Calculated properties

crystal & symmetry & theory & result \\
\hline
Pt$_{8}$GaAl$_{2}$ & Immm & DFT-r2SCAN & colour CIELAB (L*) 82; colour CIELAB (a*) -1; colour CIELAB (b*) 3; colour CIELAB (C*) 3 \\
Pd4Au4In & I4/mmm & DFT-r2SCAN & bulk modulus 160 GPa \\
Sr$_{3}$MgPd$_{8}$ & R3m & DFT-r2SCAN & plasma frequency 3.25 eV; rms Fermi velocity 3.65 ×10⁵ m/s; resistivity times mean free path 18.0 ×10⁻¹⁶ Ω m²; lowest plasma frequency 3.19 eV; highest plasma frequency 3.28 eV; resistivity times mean free path along best axis 17.6 ×10⁻¹⁶ Ω m² \\
La$_{3}$Ag$_{9}$Al$_{2}$ & Immm & DFT-r2SCAN & electrons per atom (filled shells, Al 3p) 2.5; band centre from the Fermi level (filled shells, Al 3p) -2.71 eV \\
palladium dinitrate (Pd(NO$_{3}$)$_{2}$) & P2$_{1}$/c & r2SCAN+rVV10 & electrons per atom (filled shells, Pd 4d) 8.6; band centre from the valence band top (filled shells, Pd 4d) -1.75 eV; electrons per atom (filled shells, N 2p) 1.8; band centre from the valence band top (filled shells, N 2p) -9.02 eV; electrons per atom (filled shells, O 2p) 4.4; band centre from the valence band top (filled shells, O 2p) -4.67 eV \\
LaNi5Ga2 & Immm & DFT-r2SCAN & states at the Fermi level per eV per atom of its element (La 5d) 0.61; states at the Fermi level per eV per atom of its element (La 4f) 0.061; states at the Fermi level per eV per atom of its element (Ni 3d) 0.45; states at the Fermi level per eV per atom of its element (Ga 4s) 0.053; states at the Fermi level per eV per atom of its element (Ga 4p) 0.40 \\
ErNiGe2 & Immm & DFT-r2SCAN & plasma frequency 3.99 eV; rms Fermi velocity 5.41 ×10⁵ m/s; resistivity times mean free path 17.9 ×10⁻¹⁶ Ω m²; lowest plasma frequency 2.85 eV; highest plasma frequency 4.58 eV; resistivity times mean free path along best axis 13.8 ×10⁻¹⁶ Ω m² \\
NbFe$_{3}$B$_{2}$ & Cmmm & DFT-r2SCAN & magnetisation 0.40 T; spin polarisation at Fermi level -33 % \\
Pd$_{2}$AgGa$_{8}$ & C2/m & DFT-r2SCAN & colour CIELAB (L*) 88; colour CIELAB (a*) 0.00; colour CIELAB (b*) 0.00; colour CIELAB (C*) 1 \\
CsK$_{2}$MoS$_{4}$ & Fmm2 & r2SCAN+rVV10 & electron density of states mass 2.1 m_e; effective density of conduction states at 300 K 7.4e+19 per cm³; distance to the next conduction band of its spin 0.04 eV; hole mass 7.4 m_e; hole density of states mass 9.0 m_e; effective density of valence states at 300 K 6.7e+20 per cm³ \\
CrPt$_{2}$Cu & I4/mmm & DFT-r2SCAN & electrons per atom (filled shells, Cr 3d) 4.9; band centre from the Fermi level (filled shells, Cr 3d) -2.19 eV; electrons per atom (filled shells, Pt 5d) 9.0; band centre from the Fermi level (filled shells, Pt 5d) -3.66 eV; electrons per atom (filled shells, Cu 3d) 9.7; band centre from the Fermi level (filled shells, Cu 3d) -2.59 eV \\
Li$_{5}$SbS$_{4}$Cl$_{2}$ & Amm2 & DFT-r2SCAN & band centre from the valence band top (filled shells, Cl 3p) -2.39 eV \\